First-principles data

Calculations on Rb2CaSn (space group Cmcm, #63) with PET-OMAD-S (machine-learned potential) yield a compression modulus of 9 GPa. Calculations on Al5GaP5As (space group P1) with r2SCAN yield a compression modulus of 87 GPa. Calculations on Hf2VGe2 (space group P4/mbm, #127) with PBEsol yield a compression modulus of 158 GPa. With PET-OMAD-S (machine-learned potential), we obtain for TaW2Mo (space group Fm-3m, #225) a compression modulus of 260 GPa. With PET-OMAD-S (machine-learned potential), we obtain for BeMg2SeS2 (space group Cm, #8) a compression modulus of 59 GPa. Calculations on YScAl2N4 (space group R3m) with PBEsol yield a compression modulus of 212 GPa. With PET-OMat-S (machine-learned potential), we obtain for Nb8Sn (space group I4/mmm, #139) a compression modulus of 156 GPa. Calculations on NaMg2AlSe4 (space group I-42m, #121) with vdW-DF2 yield a compression modulus of 39 GPa.